{"formula": "non-crystalline InGaZnO4", "case": "O atom (bonded to 3 Ga at 1.86 to 1.88 Å), defect-free, quenched sample 5", "xc": "LAK on r2SCAN geometries", "remark": "such values missed their lab check; a learned potential made the glass", "¹⁷O quadrupolar coupling constant C_Q [MHz]": 5.31}